We ran r2SCAN+rVV10//rev-vdW-DF2 on cyclo[CCHCHCHCH] adsorbed on Si-terminated MnP-type RhSi(011) (axes b < a < c) precovered with 12.6 Si per nm² (periodic surface cell of 1.58 square nanometres) (remark: the same calculation in rev-vdW-DF2 missed its lab check on clean surfaces; the surface itself rearranges; the search may have missed a lower arrangement of the layer) and found that its ΔE_form (ref. CH4(g) and H2(g)) is 5.91 eV and its change in adsorption energy relative to the clean surface (positive = weaker binding) is -0.30 eV.

We ran HSE on interstitial hydrogen near the interface of a HfO2/SiO2 stack on Si0.75Ge0.25(001) strained to the Si lattice (0.6 Å into the Si0.75Ge0.25 from interface 1, the upper (001) face of Si0.75Ge0.25 against SiO2, bonded to 2 Si at charge +1, bonded to 1 Si at charge -1, Fermi level at the VBM of Si0.75Ge0.25, against H2 molecules) (remark: one site in one model; not checked against measurements) and found that its ΔHf (q = +1) is 0.64 eV and its ΔHf (q = 0) is 1.37 eV.

When self-trapped holes (a peroxide at charge +2) in amorphous Ga-Zn oxide (Ga:Zn = 1:1) (EF at the conduction band minimum, pristine-film reference, on atoms within a few Å of an O site with states at the VBM (original first shell: 1 Ga at 1.85 Å, 2 Zn at 1.92 and 2.04 Å)) is calculated with r²SCAN (remark: a learned potential made the glass; not checked against measurements, and a related check on crystals missed; a single hole may be bound too weakly; one site in one model; a lower form of another sort isn't counted; the holes would rather be in the valence band), the charged-state formation energy (q = +1) is 1.98 eV.

We ran r²SCAN on C_Al near the a-Al2O3/a-InGa3Zn2O8 interface (0.6 Å into the amorphous InGa3Zn2O8 from interface 1, at a site bonded to 5 O, Fermi level at the VBM of amorphous InGa3Zn2O8, against graphite and fcc Al) (remark: one site in one model; not converged with the cell's size; not checked against measurements) and found that its ΔHf (q = +1) is 4.25 eV.

When SiHI2 adsorbed on Si-terminated NbSi2(10-12) precovered with 7.8 CH3 per nm² (1.53 nm² cell) is calculated with RPBE//rev-vdW-DF2 (remark: the same calculation in rev-vdW-DF2 missed its lab check on clean surfaces; the surface itself rearranges; the layer rearranges into a higher form than its reference, and a lower one may exist; an adsorbate has partly split; may include a further rebuilding of the surface), the E_form (ref. HI(g), SiH4(g), H2(g)) is 0.10 eV.

When SiCl2N(CH3)2(ads) on HfSi(210) (Si-term., b < c < a) is calculated with RPBE//rev-vdW-DF2 (remark: the same calculation in rev-vdW-DF2 missed its lab check; some starts fell apart, so it may be short-lived), the E_f vs. CH4(g), NH3(g), SiH4(g), HCl(g) and H2(g) is -0.09 eV.

We ran r²SCAN on F interstitial in amorphous In-Ga-Zn-O (In:Ga:Zn = 1:1:2) (site where it relaxes to a fluoride ion in the -1 charge state, F coordinated to Zn (2.01 Å) and In (2.15 Å), Fermi level at the CBM, relative to ½F2) (remark: a learned potential made the glass; not checked against measurements; one site in one model; includes a lasting rearrangement of the glass) and found that its charged-state formation energy (q = -1) is -3.55 eV.

When interstitial O near the interface of amorphous Al2O3 on monolayer MoS2 (2.1 Å into the amorphous Al2O3 from interface 1, bonded to 1 Al + 1 O at charge +2, bonded to 2 Al + 1 H at charge -2, Fermi level at the VBM of monolayer MoS2, against O2 molecules) is calculated with r2SCAN+rVV10 (remark: one site in one model; includes a wider rearrangement of the stack; not converged with the cell's size; an unsure charge correction; not checked against measurements), the ΔHf (q = +2) is 0.82 eV.

We ran r²SCAN on near-interfacial Li_i defect in an a-Al2O3/a-InGaZn4O7 stack (1.3 Å into the amorphous Al2O3 from interface 1, bonded to 4 O at charge +1, Fermi level at the VBM of amorphous InGaZn4O7, against bcc Li) (remark: one site in one model; not checked against measurements) and found that its ΔHf (q = +1) is -3.64 eV.

When CH2CH on Al/Cu-terminated θ-CuAl2(101) is calculated with rev-vdW-DF2 (remark: this method missed its lab check), the ΔE_form (ref. CH4(g) and H2(g)) is 2.05 eV.

When an intact O2 molecule in the interstitial space of amorphous In–Ga–Zn oxide (In/Ga/Zn = 4/2/3) (at a site beside a void where it rests at charge 0 as a triplet O2 molecule, with O bonded to Zn at 2.32 Å, Zn at 2.37 Å, and O bonded to Zn at 2.23 Å, Fermi level at the conduction band minimum, against O2 gas) is calculated with HSE06 (relaxed in HSE06) (remark: a learned potential made the glass; not checked against measurements, and a related check on crystals missed; without dispersion; one site in one model; includes a lasting rearrangement of the glass), the charged-state formation energy (q = -1) is 0.67 eV.

We ran RPBE//rev-vdW-DF2 on H adsorbed on the Si-terminated (112) surface of tetragonal WSi2 with 8.0 preadsorbed Cl atoms per nm² (periodic surface cell of 1.24 square nanometres) (remark: the same calculation in rev-vdW-DF2 missed its lab check on clean surfaces; the surface itself rearranges; the layer rearranges into a lower form than its reference; may include a further rebuilding of the surface) and found that its formation energy relative to H2(g) is 0.29 eV and its change in adsorption energy relative to the clean surface (positive = weaker binding) is 0.82 eV.

We ran RPBE//rev-vdW-DF2 on adsorbed HCO on Rh(111) (cyclopentadienyl precoverage 1.9 nm⁻²) (periodic surface cell of 1.57 square nanometres) (remark: the same calculation in rev-vdW-DF2 missed its lab check on clean surfaces) and found that its E_form (ref. CH4(g), H2O(g), H2(g)) is 2.00 eV.

When adsorbed CHCHC on Si-terminated Mo5Si3(110) is calculated with rev-vdW-DF2 (remark: this method missed its lab check), the ΔE_form (ref. CH4(g) and H2(g)) is 3.61 eV.

We ran HISS on the chlorine-on-oxygen substitutional defect in InGaZnO4 (amorphous, low density, 4.75 g/cm³) (O site, host d(O–Zn) = 1.95, 2.00, 2.05 Å and d(O–In) = 2.06 Å, EF = E_CBM, μ = ½E(Cl2) and ½E(O2)) (remark: a learned potential made the glass; not checked against measurements; one site in one model; includes a lasting rearrangement of the glass) and found that its charged-state formation energy (q = +1) is 1.58 eV.

We ran r2SCAN+rVV10//rev-vdW-DF2 on NH2 adsorbed on Ru(0001) precovered with 6.9 CH3 per nm² (1.02 nm² cell) (remark: the same calculation in rev-vdW-DF2 missed its lab check on clean surfaces) and found that its ΔE_form (ref. NH3(g) and H2(g)) is -0.26 eV and its change in adsorption energy relative to the clean surface (positive = weaker binding) is 0.56 eV.